{"compound": "fluorinated monoclinic HfO2(-111) surface (18.3 F/nm²)", "system": "surface Hf atom (bonded to 4 F and 4 O; 2.3 Å below the adsorbate-free surface's top heavy atom) beside intact adsorbed N2H4, adsorbate coverage of 0.76 per nm²", "method": "r2SCAN on r2SCAN+rVV10 geometries", "remark": "the surface is metastable, as it has a lower form; a bond of the surface opens", "Hf Bader charge (ground state) [e]": 2.73, "Bader charge on core-ionised Hf, counting the hole's positive charge [e]": 2.91}